Calculated properties

tetragonal La2Ir3NiP4 in P-4m2, +1.2% shear strain between [110] and [001] | CHGNet 0.3.0 (machine-learned potential) | total energy per atom referenced to zero strain: -0.069 meV/atom | tangential stress: 0.212 GPa
orthorhombic Ta3Co5 in Cmmm, -2.4% uniaxial strain along [010] | PET-OMat-S (machine-learned potential) | total energy per atom referenced to zero strain: 4.688 meV/atom | uniaxial stress (tension positive): -4.727 GPa
monoclinic ordered MnSi0.5Ge0.5 in P21, +1.6% biaxial strain in the (001) plane, other dimensions held | PET-OMat-S (machine-learned potential) | total energy per atom referenced to zero strain: 5.147 meV/atom | avg. in-plane stress (+ = tension): 3.921 GPa
trigonal Hg3Zn3Se4Te2 in P3m1, +2% biaxial strain in the (0001) plane | SOGGA | total energy per atom referenced to zero strain: 5.661 meV/atom | avg. in-plane stress (+ = tension): 1.719 GPa